[r2SCAN+rVV10] Al2CoRh (space group Fm-3m): density of states within about 0.2 eV of the Fermi level = 0.332 states/eV per atom, mean Fermi velocity = 4.061 10⁵ m/s
[SevenNet-l3i5 (machine-learned potential)] Mo3B4 (space group Immm): volume = 9.8 Å³ per atom
[HSE06] Be3MgSeTe3 (space group R3m) (remark: doubtful: it includes the strain energy of another functional's geometry): formation energy = -0.63 eV per atom
[GFN1-xTB (tight binding)] Ni3Si (space group Pm-3m) (remark: without LO-TO splitting): highest zone-center phonon = 161 cm⁻¹
[PBEsol] Al4SrY (space group F-43m), (110) biaxial strain, ε = +0.5%: density of states within about 0.2 eV of the Fermi level = 0.575 states/eV per atom, energy relative to the unstrained cell = 0.490 meV/atom, mean in-plane stress, positive in tension = 0.714 GPa
[RS-DDH] AlScN2 (space group C2/m), -1.5% biaxial strain in the (100) plane: computed smallest direct gap = 2.272 eV
[RS-DDH] KSrRhF6 (space group P312), +1% biaxial strain in the (11-20) plane: computed band gap = 7.36 eV
[r2SCAN] Cd5Hg3S8 (space group R3m): computed band gap = 0.68 eV
[HSE06] AgCu (space group P4/nmm) (remark: doubtful: the k-mesh, or the interpolation on it, may be too coarse): density of states within about 0.2 eV of the Fermi level = 0.224 states/eV per atom, mean Fermi velocity = 12.17 10⁵ m/s
[PBEsol] AgMgSi2SrZn (space group Cm): density of states within about 0.4 eV of the Fermi level = 0.339 states/eV per atom, energy of mixing from SrMgAg2Si2 and SrMgZn2Si2 in the P-3m1 structure = 8.836 meV/atom
[r2SCAN+SOC] HfN6Nb5 (space group P-6m2): volume = 10.8 Å³ per atom
[Stillinger-Weber (force field)] HgSSeZn (space group R3m): volume = 23.9 Å³ per atom
[HISS] SrSi2 (space group P63/mmc) (remark: doubtful: it includes the strain energy of another functional's geometry): energy relative to the I41/amd structure = -7.15 meV/atom
[SOGGA11] Ni2PdSc6Zn3 (space group Cmmm): volume = 18.8 Å³ per atom
[HSE06] AgSn3 (space group R-3m): density of states within about 0.2 eV of the Fermi level = 0.462 states/eV per atom, mean Fermi velocity = 11.01 10⁵ m/s
[PET-OMat-S (machine-learned potential)] NNbTi (space group P4/nmm): elastic constant C44 = 90.74 GPa, Poisson's ratio (Hill average) = 0.298, longitudinal speed of sound in a polycrystal = 7.246 km/s, transverse speed of sound in a polycrystal = 3.889 km/s, elastic Debye temperature = 550.6 K
[r2SCAN] BiInS6Sb2 (space group Imm2): formation energy = -0.08 eV per atom
[HSE06] Al2IrMg4Pt (space group P-6m2): computed band gap = 0.00 eV
[HLE17] F6KRbZn2 (space group Fm-3m): electron effective mass = 0.52 electron masses
[r2SCAN] CuNiRhTa (space group I-4m2): resistivity times mean free path, ρλ (in the basal plane) = 14.99 10⁻¹⁶ Ω m², resistivity times mean free path, ρλ (along c) = 7.740 10⁻¹⁶ Ω m²
[PET-OMAD-S (machine-learned potential)] Ru3SiZr2 (space group P-3m1): bulk modulus = 211 GPa
[PBEsol] PbSi3Sn4 (space group R3m), constrained to the Sn4GeSi3 lattice: lowest optical phonon at the zone centre (negative if imaginary) = 18.51 cm⁻¹
[vdW-DF3-opt2] Ta5W (space group P-3m1): lowest optical phonon at the zone centre (negative if imaginary) = 102.7 cm⁻¹
[PBEsol] Pb3S4Sn (space group R-3m), (0001) biaxial strain, ε = +1.2% (remark: without LO-TO splitting): highest zone-center phonon = 230 cm⁻¹
[rev-vdW-DF2] Pb2MgS3 (space group P-3m1): electron effective mass = 0.28 electron masses
[vdW-DF-C09] Mg2N2Zn (space group I4/mmm), +2% strain along the [100] axis, no transverse cell relaxation: energy relative to the unstrained cell = 3.933 meV/atom, uniaxial stress, positive in tension = 5.137 GPa
[PBEsol+SOC] MnNi4 (space group I4/m): magnetic moment = 1.11 μB per atom; vs expt.: Ni0.8Mn0.2 (alloy): saturation moment per atom 0.43 μB (96 K, at elevated temperature, not extrapolated to 0 K, magnetization)
[LDA] Ba6BiBr3Sb2 (space group C2/m) (remark: doubtful: it includes the strain energy of another functional's geometry): energy of mixing from Ba2SbBr and Ba2BiBr in the R-3m structure = 0.337 meV/atom
[PET-OMat-S (machine-learned potential)] BGa2InPSb3 (space group Cm): lowest optical phonon at the zone centre (negative if imaginary) = 29.64 cm⁻¹
[BEEF-vdW] MgZn2O3 (space group P3m1), +3% biaxial strain in the (0001) plane: energy relative to the unstrained cell = 15.61 meV/atom, mean in-plane stress, positive in tension = 6.739 GPa
[PBEsol] InAl2P3 (space group Imm2), +2.4% biaxial strain in the (001) plane: volume = 22.4 Å³ per atom
[PBEsol] FeRhPt4 (space group Amm2): density of states within about 0.2 eV of the Fermi level = 1.228 states/eV per atom, spin polarisation near the Fermi level = 16.73 %, shear modulus (Hill average) = 83.39 GPa, Young's modulus (Hill average) = 226.2 GPa, largest spin moment on one atom = 3.198 μB, Poisson's ratio (Hill average) = 0.356